First-principles data

Within PBEsol on HSE06 geometries, Rh on Zr's site in monoclinic ZrO2 (P21/c) (charge 0, spin 1/2, about C1 symmetry, nucleus: Zr with 7 O at 2.07 to 2.27 Å, 3.61 Å from the atom with the most spin) (remark: not checked against measurements) is found to have a ⁹¹Zr quadrupole coupling constant C$_Q$ of -20.5 MHz.